r²SCAN run on GaTaO4 in C2/m (remark: without LO-TO splitting) finished: highest phonon wavenumber at q = 0 (without LO–TO splitting) = 942 cm^-1
r²SCAN run on Sr3Ga2N4 in C2/c (remark: without LO-TO splitting) finished: highest phonon wavenumber at q = 0 (without LO–TO splitting) = 631 cm^-1
r²SCAN+U run on jarosite (KFe3S2O14H6) (remark: without LO-TO splitting) finished: highest phonon wavenumber at q = 0 (without LO–TO splitting) = 3598 cm^-1
r²SCAN run on MgCuF6 in R-3, No. 148 (remark: without LO-TO splitting) finished: highest phonon wavenumber at q = 0 (without LO–TO splitting) = 582 cm^-1